Q: What does HSE06 on r²SCAN geometries give for an In atom (bonded to 6 O at 2.09 to 2.47 Å) in a-InGaZnO4 at a low density of 5.53 g/cm³ (quenched structure 2, no defects) (remark: such values missed their lab check, which had only other elements; a learned potential made the glass)?
A: The C_Q (e²qQ/h) of ¹¹⁵In is 243 MHz.